1. RhAl [Pm-3m], Ta in solid solution, rich limits from the elemental reference phases or the onset of spontaneous vacancy formation, neglecting secondary compound phases: r2SCAN meta-GGA (remark: this method missed its lab check; this route is in doubt) equilibrium activation energy for diffusion by the Rh vacancy mechanism, relative to its most stable site (Rh-rich limit) 8.83 eV, Q (V_Rh mechanism, equilibrium, Al-rich, from the most stable site) 3.53 eV